Simulation summary

An interstitial Mo atom in 4H-SiC in P6_3mc, no. 186 (4H polytype, charge +3, spin 3/2, about C3v symmetry, nucleus: C with 4 Si at 1.88 to 2.06 Å and 1 Mo at 2.11 Å, 2.11 Å from the atom with the most spin, mean of 3 alike) was studied in r²SCAN on HSE06 geometries (remark: the ground state is unsure), where its net spin within the atom's Voronoi cell equals 0.224 electrons.
Mg on Hf's site next to Zr on Hf's site in monoclinic HfO2 in P21/c (charge -1, spin 1/2, about C1 symmetry, nucleus: Hf with 7 O at 2.03 to 2.21 Å, 2.16 Å from the atom with the most spin) was studied in hybrid DFT (HSE06) (remark: this charge is never the stable one), where its net spin within the atom's Voronoi cell equals -0.012 electrons, its s contribution to the site's PAW-sphere spin magnetisation equals -0.001 electrons, its integrated p spin density inside the atomic PAW sphere equals -0.001 electrons and its d-orbital spin population in the atom's PAW sphere equals -0.012 electrons.